First-principles data

At the rev-vdW-DF2 level, Al/Co-terminated CoAl(110) with one Co atom 4.1 Å below the surface replaced by Rh shows a z(Rh) − z(top atoms of clean surface) of -4.12 Å, a displacement Δr of Rh from its nominal lattice site of 0.02 Å, a nearest-neighbor Rh–Al distance of 2.50 Å, a nearest-neighbor Rh–Co distance of 2.84 Å, an AIM atomic charge q_Rh of -2.47 e and a maximum atomic displacement d_max in the host of 0.07 Å.
At the rev-vdW-DF2 level, Rh in place of one Al atom in the top plane of the Al-terminated Al3Ti(110) surface shows a z(Rh) − z(top atoms of clean surface) of -0.17 Å, a displacement Δr of Rh from its nominal lattice site of 0.17 Å, a nearest-neighbor Rh–Al distance of 2.47 Å, a nearest-neighbor Rh–Ti distance of 2.72 Å, an AIM atomic charge q_Rh of -2.03 e and a maximum atomic displacement d_max in the host of 0.11 Å.
At the rev-vdW-DF2 level, Rh in place of one Ta atom 1.2 Å below the Si-terminated TaSi2(10-12) surface shows a z(Rh) − z(top atoms of clean surface) of -1.48 Å, a displacement Δr of Rh from its nominal lattice site of 0.30 Å, a nearest-neighbor Rh–Si distance of 2.43 Å, a nearest-neighbor Rh–Ta distance of 2.97 Å, an AIM atomic charge q_Rh of -0.85 e and a maximum atomic displacement d_max in the host of 0.45 Å.
At the rev-vdW-DF2 level, substitutional Rh on one Al site 5.8 Å below the Al-terminated RuAl(100) surface shows a z(Rh) − z(top atoms of clean surface) of -5.78 Å, a displacement Δr of Rh from its nominal lattice site of 0.02 Å, a nearest-neighbor Rh–Ru distance of 2.60 Å, a nearest-neighbor Rh–Al distance of 2.96 Å, an AIM atomic charge q_Rh of -0.25 e and a maximum atomic displacement d_max in the host of 0.05 Å.